{"formula": "bare TiN(100) slab", "case": "reaction Ru(tmm)(CO)3 → Ru(tmm)(CO)2* + CO* (Ru(tmm)(CO)3 = tricarbonyl(trimethylenemethane)ruthenium) at a full inhibitor layer of 1,3-dimethylimidazol-2-ylidene (bound by IMe → C5H7N2* + ½ H2; 3.4 per nm²), slab cell with a surface area of 1.78 nm²", "xc": "rev-vdW-DF2//r2SCAN+rVV10", "remark": "not checked against measurements; a product has no bond to the surface, and might desorb; its electronic state is in doubt", "ΔE_r for forming the adsorbed products from the non-interacting reactants [eV]": 0.03}
{"formula": "amorphous HfO₂ with 6.7 OH/nm²", "case": "reaction [C6H6N]* + GaCl3 → Cl* + [C6H6N]GaCl2 at a full inhibitor layer of aniline (bound by aniline + OH* → C6H6N* + H2O; 4.2 per nm²), less one molecule per cell,, slab cell with a surface area of 1.19 nm²", "xc": "r2SCAN+rVV10", "remark": "not checked against measurements; one patch of a glass that a learned potential made", "overall energy change of reaction from isolated reactants to isolated products [eV]": 0.01}